Calculated properties

We ran DFT-r2SCAN on P at the Al position (P(Al)) in cubic ordered Ga0.875Al0.125As [F-43m] (ordered phase of the alloy) and found that its closest phosphorus–arsenic distance, charge state 0 is 2.44 Å and its distance of the P atom from the lattice site, charge 0 is 0.17 Å.